At the DFT-r2SCAN level, the (104) surface of Ta4BeB3 (Amm2) shows a surface energy of 3.6 J/m².